Simulation summary

bare Si(001) slab with the (2×1) reconstruction, band of the As-H stretch of AsH2 bonded to Ge (the lower in wavenumber of 2 such; one mode per cell) at the reacting site after the step AsH3(g) → AsH2* + H* (at neighbouring atoms of two dimers in one row (bare Ge and bare Ge)), 2.4 nm² surface cell | r2SCAN+rVV10 (remark: the product may have lower forms) | mean length of the stretching bonds: 1.527 Å | Cartesian force constant between the bond's two atoms (along the bond): 16.2 eV/Å²
amorphous SiO2 with 4.1 OH per nm², band of the antisymmetric C-H stretch of CH3 bonded to Si (4 modes per cell) at the reacting site after the step O-H* + O-SiMe2(NMe2)* → (O)2SiMe2* + HNMe2 (earlier: SiMe2(NMe2)2 binds at O-H and loses NMe2 as HNMe2), 1.5 nm² cell | PBEsol (remark: one small patch, and a learned potential made the glass; the product may have lower forms) | mean length of the stretching bonds: 1.103 Å
hydroxylated α-Al₂O₃(0001) slab bearing 15.3 bridging OH per square nanometer of surface, band of the O-H stretch of OH bonded to two Al (the higher in wavenumber of 2 such; 3 modes per cell) at the reacting site before the step O-H* + SiMe3Cl → O-SiMe3* + HCl, 1.4 nm² surface cell | PBEsol | mean length of the stretching bonds: 0.968 Å
(0001) face of beta-Si₃N₄ carrying 6.0 NH₂ sites and 6.0 NH sites per nm², band of the Si-N stretch of NH2 bonded to Si (mixed with the motion of the slab's own bonds; 2 modes per cell) at the reacting site before the step N-H* + SiMe3(NMe2) → N-SiMe2(NMe2)* + CH4, 1.5 nm² surface cell | r2SCAN+rVV10 | mean length of the stretching bonds: 1.728 Å | Cartesian force constant between the bond's two atoms (along the bond): 20.2 eV/Å² | share of the named motion in the band: 69 %
H-terminated Ge(110) (apart from the reaction site), band of the Ge-H stretch of GeH bonded to three Ge (2 modes per cell) at the reacting site after the step SiH2Cl2(g) → SiHCl2* + H* (at two bonded surface atoms (bare Ge and bare Ge)), 1.4 nm² surface cell | rev-vdW-DF2 (remark: the product may have lower forms) | mean length of the stretching bonds: 1.556 Å
hydroxylated monoclinic ZrO₂(1̄11) (bridging OH density 4.5 nm⁻²), band of the symmetric Mo-O stretch of O bonded to Mo and Zr (mixed with the skeletal bend at Zr bonded to seven O; one mode per cell) at the reacting site after the step O-H* + MoO2Cl2 → O-MoO2Cl* + HCl, 1.3 nm² surface cell | r2SCAN+rVV10 (remark: the product may have lower forms) | mean length of the stretching bonds: 1.757 Å | Cartesian force constant between the bond's two atoms (along the bond): 33.9 eV/Å² | share of the named motion in the band: 77 %